Computed values

At the r2SCAN-D4/SMD//B3LYP-D4 level, the aqueous cleavage of the Ge-Ge bond of Ge(GeH3)(OH)2-GeH3 (a cluster model of germanium) by HF with HCl (with 3 extra water molecules treated explicitly, 1 mol L⁻¹ preassembled etchant, via an associative pathway) (remark: this method missed its lab check) shows a product-complex free energy at 25 °C, referenced to the free reactants of -8.8 kJ mol⁻¹. At the harmonic transition-state theory on RPBE//rev-vdW-DF2 level, the reaction AlH2(Cp)* → AlH2* + (Cp)* on Al-terminated θ-CuAl2(001) shows a log10 of the forward rate constant in s⁻¹ at 200 °C of 5.6, a log10 of the forward rate constant in s⁻¹ at 300 °C of 6.6, a log10 of the forward rate constant in s⁻¹ at 400 °C of 7.2, a log10 of the reverse reaction rate per site in s⁻¹ at unit coverages and 300 °C of 7.2 and a common logarithm of the reaction probability per molecule striking the surface from the gas at 300 °C of -1.7.